DFT results

Task: estimate the HSE06 result for PtAlSi (space group P4/nmm) (on the lattice of PtGaSi).
Answer: average DOS within approximately ±0.2 eV of the Fermi level 0.268 states/eV per atom

Task: estimate the optB88-vdW result for Hf3S2Se2Te2 (space group P3m1, No. 156).
Answer: average DOS within approximately ±0.2 eV of the Fermi level 0.193 states/eV per atom